Calculated properties

Compound; System; Theory; Remark; Stable charge state q at EF = EV (amorphous InGaZnO4) [e]; Stable charge state at the CBM of amorphous InGaZnO4 [e]
Si vacancy containing 2 extra H near the interface of an amorphous SiO2 film on amorphous InGaZnO4; 1.8 Å from interface 1 on the amorphous SiO2 side; r2SCAN; "one site in one model; shallow levels aren't counted; includes a wider rearrangement of the stack"; 2; -2